r²SCAN gives CoNi3Be4 (I4/mmm) a volume of 9 Å³ per atom.